{"compound": "BMn₆P", "space_group": "C2", "method": "r²SCAN", "maximum ρλ over the transport axes [×10⁻¹⁶ Ω m²]": 65.4}
{"compound": "LaPtAu", "space_group": "Imm2", "method": "r²SCAN", "maximum ρλ over the transport axes [×10⁻¹⁶ Ω m²]": 24.5}
{"compound": "BaAu4In2", "space_group": "I4/mcm", "method": "r²SCAN", "maximum ρλ over the transport axes [×10⁻¹⁶ Ω m²]": 20.4}
{"compound": "Cu₅PdZn₆", "space_group": "Cmmm", "method": "r²SCAN", "maximum ρλ over the transport axes [×10⁻¹⁶ Ω m²]": 9.15}
{"compound": "C₂CoFeLa", "space_group": "I-4m2", "method": "r²SCAN", "maximum ρλ over the transport axes [×10⁻¹⁶ Ω m²]": 17.2}
{"compound": "Nb₅VW₄", "space_group": "P4/mmm", "method": "r²SCAN", "maximum ρλ over the transport axes [×10⁻¹⁶ Ω m²]": 15.2}
{"compound": "AuCuPd₃", "space_group": "C2/c", "method": "r²SCAN", "maximum ρλ over the transport axes [×10⁻¹⁶ Ω m²]": 20.2}
{"compound": "LaMn4B4", "space_group": "P2/c", "method": "r²SCAN", "maximum ρλ over the transport axes [×10⁻¹⁶ Ω m²]": 33.9}
{"compound": "FePt2Cu", "space_group": "P4/mmm", "method": "r²SCAN", "maximum ρλ over the transport axes [×10⁻¹⁶ Ω m²]": 29.7}
{"compound": "Ge₂Nb₃Ti₃", "space_group": "R32", "method": "r²SCAN", "maximum ρλ over the transport axes [×10⁻¹⁶ Ω m²]": 11.9, "charge-current spin polarization P_j [%]": 12}
{"compound": "Sr2YPd3Sb4", "space_group": "P-4m2", "method": "r2SCAN+rVV10", "maximum ρλ over the transport axes [×10⁻¹⁶ Ω m²]": 89.0}
{"compound": "AgBaBi₂Pt", "space_group": "P4/nmm", "method": "r2SCAN+rVV10", "maximum ρλ over the transport axes [×10⁻¹⁶ Ω m²]": 52.6}
{"compound": "Ca3NpPu2N6", "space_group": "C2/m", "method": "r²SCAN", "maximum ρλ over the transport axes [×10⁻¹⁶ Ω m²]": 976, "charge-current spin polarization P_j [%]": 100}
{"compound": "CaIr₄LaSi₄", "space_group": "P4/mmm", "method": "r²SCAN", "maximum ρλ over the transport axes [×10⁻¹⁶ Ω m²]": 23.9}
{"compound": "NbRu₂Sc", "space_group": "P4/mmm", "method": "r²SCAN", "maximum ρλ over the transport axes [×10⁻¹⁶ Ω m²]": 26.5}
{"compound": "Sb₃Sn₄", "space_group": "R-3m", "method": "r2SCAN+rVV10", "maximum ρλ over the transport axes [×10⁻¹⁶ Ω m²]": 25.9}
{"compound": "Mg13Pt2", "space_group": "P-1", "method": "r²SCAN", "maximum ρλ over the transport axes [×10⁻¹⁶ Ω m²]": 20.1}
{"compound": "Ag₁₅GaIn₄", "space_group": "P4/mmm", "method": "r²SCAN", "maximum ρλ over the transport axes [×10⁻¹⁶ Ω m²]": 11.6}
{"compound": "Co₃S₈", "space_group": "R-3", "method": "r²SCAN", "maximum ρλ over the transport axes [×10⁻¹⁶ Ω m²]": 102, "charge-current spin polarization P_j [%]": 100}
{"compound": "Ca₂Ga₃InZn₄", "space_group": "P-4m2", "method": "r²SCAN", "maximum ρλ over the transport axes [×10⁻¹⁶ Ω m²]": 15.9}
{"compound": "Au₆Hf₂Zr", "space_group": "C2/m", "method": "r²SCAN", "maximum ρλ over the transport axes [×10⁻¹⁶ Ω m²]": 25.4}
{"compound": "AgAuZn₃", "space_group": "Cmcm", "method": "r²SCAN", "maximum ρλ over the transport axes [×10⁻¹⁶ Ω m²]": 16.1}
{"compound": "Au₃Ba₂InSb₄", "space_group": "P-4m2", "method": "r2SCAN+rVV10", "maximum ρλ over the transport axes [×10⁻¹⁶ Ω m²]": 161}
{"compound": "Ca2Au3ZnAl4", "space_group": "P-4m2", "method": "r²SCAN", "maximum ρλ over the transport axes [×10⁻¹⁶ Ω m²]": 20.0}
{"compound": "BiPt₃Sn₂", "space_group": "Cmcm", "method": "r²SCAN", "maximum ρλ over the transport axes [×10⁻¹⁶ Ω m²]": 19.9}
{"compound": "MgAg5Ga", "space_group": "P4/mmm", "method": "r²SCAN", "maximum ρλ over the transport axes [×10⁻¹⁶ Ω m²]": 11.1}
{"compound": "Br₁₂RhS₂", "space_group": "R-3m", "method": "r2SCAN+rVV10", "maximum ρλ over the transport axes [×10⁻¹⁶ Ω m²]": 88.2}
{"compound": "GaN₂Zr₃", "space_group": "P6₃/mmc", "method": "r²SCAN", "maximum ρλ over the transport axes [×10⁻¹⁶ Ω m²]": 22.8}
{"compound": "As₂CuGd₂O₂Zn", "space_group": "P-4m2", "method": "r²SCAN", "maximum ρλ over the transport axes [×10⁻¹⁶ Ω m²]": 452}
{"compound": "HfTaFe2", "space_group": "P4/mmm", "method": "r²SCAN", "maximum ρλ over the transport axes [×10⁻¹⁶ Ω m²]": 14.3}
{"compound": "Ag₈CuIn₂", "space_group": "C2/m", "method": "r²SCAN", "maximum ρλ over the transport axes [×10⁻¹⁶ Ω m²]": 12.2}
{"compound": "Fe₄Hf₅In", "space_group": "P4/mmm", "method": "r²SCAN", "maximum ρλ over the transport axes [×10⁻¹⁶ Ω m²]": 31.8}